DFT results

Compound	Case	Theory	Remark	Result
OH- and H-passivated Si(100)-2×1 (one of each per dimer, OH lining one side of the row and H the other)	surface O atom (bonded to H and Si, and to Al of the adsorbate; donating an H bond to O; level with the adsorbate-free surface's top heavy atom) beside intact adsorbed AlMe2Cl, areal coverage of 0.85 per square nanometer	r2SCAN ΔSCF on r2SCAN+rVV10 geometries	its lab check passed, but had no case like this	O 1s binding energy (referenced to the vacuum level of the adsorbate-free surface, calibrated to one measured line) 537.56 eV
a-Al2O3 functionalized with OH at 7.2 groups/nm²	surface O atom (bonded to H and Al; level with the surface's top heavy atom; one of 2 alike)	HSE06 ΔSCF on r2SCAN+rVV10 geometries	one small patch, and a learned potential made the glass; the surface is metastable, as it has a lower form	O 1s photoelectron peak position on a vacuum-referenced binding-energy scale calibrated with one experimental line 536.29 eV; O 1s binding energy shift relative to the substrate peak 0.30 eV
a-Ta2O5 functionalized with OH at 4.7 groups/nm²	surface O atom (bonded to 2 Ta, and to Hf of the adsorbate; 1.9 Å below the adsorbate-free surface's top heavy atom) beside the adsorbed product of the step O-HfCl3* + H2O → O-HfCl2(OH)* + HCl (earlier: HfCl4 binds at O-H and loses Cl as HCl), areal coverage of 0.79 per square nanometer	HSE06 ΔSCF on r2SCAN+rVV10 geometries	its lab check passed, but had no case like this; one small patch, and a learned potential made the glass; the surface is metastable, as it has a lower form; the product may have lower forms	O 1s binding energy (referenced to the vacuum level of the adsorbate-free surface, calibrated to one measured line) 535.37 eV; O 1s binding energy shift relative to the substrate peak 0.06 eV
bare Mo(110)	O atom (in CH3OS; bonded to S, and to Mo of the surface) of reacted MeSO3H (split into CH3OS (on Mo), O (on Mo) and OH (on Mo)), coverage 0.89 per nm²	RPBE ΔSCF on r2SCAN+rVV10 geometries	its lab check passed, but had no case like this; other products may be lower	O 1s binding energy (referenced to the Fermi level, calibrated to one measured line) 530.60 eV
hydroxylated monoclinic HfO2(-111), with 2.3 terminal OH and 2.3 bridging OH per nm²	surface O atom (bonded to 2 Hf, and to Hf of the adsorbate; 0.6 Å below the adsorbate-free surface's top heavy atom) beside the adsorbed product of the step (O)2HfCl2* + H2O → (O)2HfCl(OH)* + HCl (earlier: HfCl4 binds at O-H and loses Cl as HCl, then the grafted group loses Cl as HCl to another O-H), coverage 0.76 per nm²	r2SCAN ΔSCF on r2SCAN+rVV10 geometries	its lab check passed, but had no case like this; the product may have lower forms	O 1s binding energy (referenced to the vacuum level of the adsorbate-free surface, calibrated to one measured line) 535.67 eV; O 1s binding energy shift relative to the substrate peak 0.47 eV; initial-state component of the O 1s binding energy shift with respect to the substrate line 0.22 eV; screening component of the substrate-referenced oxygen 1s binding-energy shift 0.25 eV
(101) face of alpha-cristobalite SiO2 carrying 4.9 hydroxyls per square nanometre as single silanols	surface O atom (bonded to H and Si, and to Al of the adsorbate; donating an H bond to Cl; level with the adsorbate-free surface's top heavy atom) beside the adsorbed product of the step Al-O-H* + HfCl4 → Al-O-HfCl3* + HCl (earlier: AlMe3 monomer binds at O-H and loses Me as CH4, then H2O replaces the grafted group's Me with OH, releasing CH4 (twice)), areal coverage of 0.61 per square nanometer	PBEsol ΔSCF on r2SCAN+rVV10 geometries	its lab check passed, but had no case like this; the product may have lower forms	O 1s binding energy (referenced to the vacuum level of the adsorbate-free surface, calibrated to one measured line) 539.57 eV; O 1s binding energy shift relative to the substrate peak 1.63 eV
Cu(111) (clean surface)	O atom (in Cl3MoO; bonded to Mo) of the adsorbed product of the step MoOCl4 → MoOCl3* + Cl*, areal coverage of 1.14 per square nanometer	PBEsol ΔSCF on r2SCAN+rVV10 geometries	its lab check passed, but had no case like this; may be in another magnetic state; the product may have lower forms	O 1s binding energy (referenced to the Fermi level, calibrated to one measured line) 530.21 eV
Ru(0001) with one hcp-bound O atom per four top-layer Ru atoms (2×2 periodicity)	O atom (in C9H9O3Ru; bonded to C, and to Ru of the surface; one of 2 alike) of the adsorbed product of the step Ru(dmbd)(CO)3 → C9H9O3Ru* + H* (Ru(dmbd)(CO)3 dissociates at a C-H bond of one of the diene's methyls; dmbd = 2,3-dimethylbutadiene), areal coverage of 0.99 per square nanometer	RPBE ΔSCF on r2SCAN+rVV10 geometries	its lab check passed, but had no case like this; the product may have lower forms	O 1s binding energy (referenced to the Fermi level, calibrated to one measured line) 530.99 eV
TiN(111) covered by 2/3 ML O + 1/3 ML OH, both on the N sites that continue the bulk lattice	surface O atom (bonded to 3 Ti, and to Hf of the adsorbate; level with the adsorbate-free surface's top heavy atom) beside the adsorbed product of the step O-H* + Hf(NMe2)4 → O-Hf(NMe2)3* + HNMe2, areal coverage of 1.08 per square nanometer	PBEsol ΔSCF on r2SCAN+rVV10 geometries	its lab check passed, but had no case like this; an idealized termination; the product may have lower forms	O 1s binding energy (referenced to the Fermi level, calibrated to one measured line) 531.07 eV
TaN(001)/a-Al2O3/TaN(001) stack with 4.8 extra O atoms per nm²	O atom (bonded to 1 Al at 1.73 Å and 1 Ta at 1.85 Å with an angle of 129°; 1.9 Å into the amorphous Al2O3 from the electrode's outer plane) in a stack	r2SCAN ΔSCF	atoms' shifts narrowly missed their lab check; one small model of the interface; the stack has a lower, rebuilt form; the oxide's binding energies are probably too high	O 1s binding energy relative to the Fermi level, calibrated to one measured line 530.48 eV
bare Pnma-NiSi(010) (shortest cell edge along b)	O atom (bonded to W, and to Si of the surface) of intact adsorbed WOCl4, areal coverage of 0.89 per square nanometer	PBEsol ΔSCF on r2SCAN+rVV10 geometries	its lab check passed, but had no case like this; the thin slab distorts; the surface is metastable, as it has a lower form; at best metastable, as a reacted form is lower	O 1s binding energy (referenced to the Fermi level, calibrated to one measured line) 531.16 eV
bare amorphous InGaZnO4	surface O atom (bonded to 2 Ga, and to Al of the adsorbate; 0.4 Å below the adsorbate-free surface's top heavy atom) beside intact adsorbed AlMe2(OiPr), coverage 0.86 per nm²	PBEsol ΔSCF on r2SCAN+rVV10 geometries	its lab check passed, but had no case like this; one small patch, and a learned potential made the glass	O 1s binding energy (referenced to the vacuum level of the adsorbate-free surface, calibrated to one measured line) 537.20 eV; O 1s binding energy shift relative to the substrate peak 1.11 eV
hydroxylated (0001) surface of wurtzite ZnO with 5.6 bridging OH groups per nm²	surface O atom (bonded to H and 2 Zn; accepting an H bond from O; 0.2 Å above the adsorbate-free surface's top heavy atom) beside reacted acetic acid (split into C2H3O2 (on Zn) and H (on O)), areal coverage of 0.92 per square nanometer	HSE06 ΔSCF on r2SCAN+rVV10 geometries	the slab has an unscreened polarization field; the slab's own field lowers the top's lines by roughly 0.2 eV against the substrate's; other products may be lower	O 1s binding energy (referenced to the vacuum level of the adsorbate-free surface, calibrated to one measured line) 534.67 eV; O 1s binding energy shift relative to the substrate peak 1.55 eV
bare, unpassivated (001) surface of the C54 polymorph of TiSi2	O atom (bonded to Si and Ti of the surface) of reacted N2O (split into N2 (on Ti) and O (on Si and Ti)), areal coverage of 0.64 per square nanometer	PBEsol ΔSCF on r2SCAN+rVV10 geometries	its lab check passed, but had no case like this; the thin slab distorts; the surface is metastable, as it has a lower form; other products may be lower	O 1s binding energy (referenced to the Fermi level, calibrated to one measured line) 530.05 eV
β-Si3N4 (0001) with surface densities of 6.0 nm⁻² for NH2 and 6.0 nm⁻² for NH	O atom (in C10H14IrO4; bonded to C and Ir; one of 4 alike) of the adsorbed product of the step N-H* + Ir(acac)3 → N-Ir(acac)2* + Hacac, areal coverage of 0.67 per square nanometer	PBEsol ΔSCF on r2SCAN+rVV10 geometries	its lab check passed, but had no case like this; the product may have lower forms; less sure, as electrons probably drifted into a level that the hole pulls down	O 1s binding energy (referenced to the vacuum level of the adsorbate-free surface, calibrated to one measured line) 536.12 eV
Hf0.5Zr0.5O2 on SiO2 (both amorphous)	mean line of the regular O atoms inside the amorphous SiO2 in a stack	HSE06 ΔSCF	one small model of the interface; includes this model's interface dipole	O 1s binding energy relative to the valence band maximum of amorphous Hf0.5Zr0.5O2, calibrated to one measured peak 529.26 eV